Calculated properties

We ran r²SCAN on zirconium aluminum silicide (ZrAlSi) (space group I4₁/amd, no. 141) and found that its calculated band gap Eg is 0.00 eV.
When strontium tin fluoride (Sr₂SnF₆) (space group P1̄, no. 2) is calculated with r2SCAN+rVV10, the total magnetic moment per atom is 0.00 μB per atom.
When Cu₂O:Na ([Na] = 10^18.5 cm⁻³, growth temperature 1000 °C, anion share 1) is calculated with VASP (PBEsol), the acceptor level above the valence band maximum is 0.145 eV.
We ran r²SCAN on ZrO2: monoclinic ZrO2 with 1 N, 1 Ti and 1 H added, and 1 Zr removed, in charge state −2, structure cc2f33 and found that its energy relative to the starting structure is -2.70 eV.
We ran r²SCAN on B2 NbRu (space group Pm-3m) and found that its mass per unit volume is 10.17 g/cc, its energy above the convex hull of competing phases is 98 meV atom⁻¹, its cohesive energy Ec is 6.58 eV/atom and its density of states at the Fermi level is 1.26 per eV per atom.
When actinium copper sulfide (AcCuS₂) (space group P2₁/c, no. 14) is calculated with r²SCAN, the atomic volume is 23.8 Å3/atom.
When strontium protactinium fluoride (SrPaF₇) (space group P2₁/m, no. 11) is calculated with r²SCAN, the mass per unit volume is 5.67 g/cc, the energy above the convex hull of competing phases is -3 meV atom⁻¹ and the cohesive energy Ec is 5.73 eV/atom.
We ran Golden-rule ionisation rates on PBE orbitals with energies corrected to HSE06 on a 21 µm thick 3C-C layer with a doping concentration of 2 × 10¹⁵ cm⁻³ and found that its threshold energy for hole-initiated impact ionization is 7.74 eV.
We ran HSE (25% exact exchange in Si, 33% in Ge) defect energies with mass action on Ge with 46% Si, doped with 10^19.6 cm⁻³ Ga, grown at 750 °C (remark: an upper limit) and found that its log10 of the number of compensating elementary charges per cm³ is 12.
When m-HfO₂ with 2 N and 1 O atoms added (configuration 378580) is calculated with r²SCAN, the energy relative to the starting structure is -0.08 eV.
We ran r²SCAN on sodium titanium phosphide (NaTi₃P₄) (space group R3̄m, no. 166) and found that its ΔEf is -1.01 eV/atom.
When BN: monolayer hexagonal BN with 2 B and 2 O added, and 1 N removed, structure 6a1f10 is calculated with r²SCAN, the energy relative to the starting structure is -0.33 eV.
When HfTi2 (space group P6/mmm) is calculated with r²SCAN, the mass per unit volume is 7.93 g/cc, the energy above the convex hull of competing phases is -17 meV atom⁻¹, the cohesive energy Ec is 5.26 eV/atom and the density of states at the Fermi level is 0.57 per eV per atom.
As measured, ZnGa2S4 (defect chalcopyrite (uncertain)) has a density of 3.8 g/cm³. We ran r2SCAN+rVV10 on zinc gallium sulfide (ZnGa₂S₄) (space group P2₁/m, no. 11) and found that its mass per unit volume is 3.95 g/cc, its energy above the convex hull of competing phases is 64 meV atom⁻¹ and its cohesive energy Ec is 3.69 eV/atom.
We ran VASP (PBEsol with hybrid band edges) on WSe₂:Nb ([Nb] = 10^19 cm⁻³, growth temperature 1000 °C, anion share 0.7) (remark: in holes, at the solubility limit) and found that its log10 of the doping limit per cubic centimeter is 20.78.
When 10 µm of 3C-BP, doped to 4e16 cm⁻³ is calculated with VASP (mBJ), the breakdown voltage is 90.2 V, the field at which an electron creates 10⁴ electron–hole pairs per centimetre travelled is 1.00 MV/cm and the electron drift velocity under breakdown conditions is 1.22 10⁷ cm/s.